DFT results

r2SCAN+rVV10 gives Ba<sub>2</sub>NF(0001)/Zr<sub>2</sub>N<sub>2</sub>S(0001) an interfacial work of separation of 0.89 J/m^2, a minimum distance across the interface d<sub>min</sub> of 2.08 Å and an interface dipole barrier of -2.00 eV.